Computed values

According to ωB97X-V, the reactant complex of the gas-phase silylation Ni(acac)2 + SiH2Cl2 → Ni(SiHCl2)(acac) + Hacac (triplet; Hacac: acetylacetone (enol), acac: acetylacetonate) has a length of the additional Ni-Cl bond between the two reactants of 2.79 Å, a MBO(Ni–Cl) for the additional bond between reactants 1 and 2 of 0.16, a Hirshfeld partial charge summed over the first reactant's atoms of -0.01 e and a total spin population on the atoms of the first reactant of 1.98.